crystal & space group & system & method & remark & cell volume per atom [Å3/atom] \\
\hline
tetragonal Y-Au-Cu compound YAuCu & I4mm & - & PET-OMAD-S (machine-learned potential) & - & 18.7 \\
Sc2AsSe & C2/m & - & SG4 & - & 19.7 \\
orthorhombic magnesium metastannate (MgSnO$_{3}$) & Cmcm & - & TM & - & 10.9 \\
rhombohedral Zn$_{2}$STe & R3m & - & vdW-DF-C09 & - & 24.2 \\
tetragonal CaMgSbH & P4/nmm & - & r²SCAN & - & 21.1 \\
rhombohedral As$_{3}$AlN$_{4}$ & R3m & - & HISS & doubtful: it relaxed to a cell whose proportions differ from the given one's by over 8% & 17.0 \\
HT-TiPtGe & Pnma & - & SOGGA & - & 15.2 \\
monoclinic YInSc$_{2}$Al$_{2}$N$_{6}$ & Cm & - & HSE06 & - & 11.1 \\
Sc2InGaN4 & P3m1 & -0.8% uniaxial strain along [0001] & PBEsol & - & 13.7 \\
tetragonal Ta-W-Cu-Rh compound Ta$_{6}$W$_{4}$CuRh & I4/mmm & - & HSE06 & - & 16.4 \\
tetragonal Sr$_{2}$LuAgF$_{8}$ (strontium lutetium silver fluoride) & I4/mmm & - & PET-MAD-S 1.6+D3(BJ) (machine-learned potential) & - & 14.8 \\
cubic Rb$_{3}$TeF & Pm$\bar{3}$m & - & PET-OMAD-S (machine-learned potential) & - & 32.9 \\
orthorhombic Si$_{4}$GeSn$_{3}$ & Pmm2 & under 2 GPa pressure & PET-OMAD-S (machine-learned potential) & - & 24.5 \\
trigonal Mg-La-Pt-Al compound MgLaPt$_{2}$Al$_{2}$ & P$\bar{3}$m1 & - & SevenNet-l3i5 (machine-learned potential) & - & 19.9 \\
tetragonal Ir-Pt compound IrPt$_{4}$ & I4/m & - & HSE06 & - & 14.9 \\
Mo2HfWS8 & P-6m2, No. 187 & - & HSE06+D3(BJ) & - & 17.6 \\
orthorhombic Hf-Rh-Ga compound HfRh$_{2}$Ga & Immm & - & r²SCAN+SOC & - & 15.3 \\
orthorhombic Al$_{4}$PAs$_{3}$ & Pmm2 & - & PET-MAD-S 1.6 (machine-learned potential) & - & 22.3 \\
Sr2MnMgO2Se2 & Cm & - & HSE06 & - & 21.7 \\
orthorhombic Ag-Ni compound Ag$_{4}$Ni & Fmmm & - & MACE-MPA-0 (machine-learned potential) & - & 16.6 \\
trigonal In$_{2}$Ga$_{2}$As$_{3}$Sb & P3m1 & +0.5% isotropic strain within the (0001) plane & GFN1-xTB (tight binding) & - & 26.8 \\
rhombohedral Y$_{2}$In$_{2}$AlN$_{5}$ (yttrium indium aluminum nitride) & R$\bar{3}$m & - & r²SCAN & - & 12.5 \\
tetragonal BaRh$_{2}$P$_{2}$ (barium rhodium phosphide) & I4/mmm & - & SevenNet-l3i5 (machine-learned potential) & - & 20.2 \\
trigonal Cs$_{3}$H$_{2}$Br & P$\bar{3}$m1 & - & r²SCAN & - & 37.9 \\